{"formula": "a-In-Ga-O (cation ratio In:Ga = 1:1)", "case": "O atom (bonded to 3 In and 1 Ga; 2.42 Å from the defect) at an O vacancy (charge 0; the missing O was bonded to 1 In and 2 Ga; nearest metals In at 1.5 Å, Ga at 1.8 Å, Ga at 2.5 Å, Ga at 3.0 Å and Ga at 3.6 Å)", "xc": "HSE06 on r²SCAN geometries", "remark": "such values missed their lab check; a learned potential made the glass", "NQCC C_Q for ¹⁷O [MHz]": 1.88}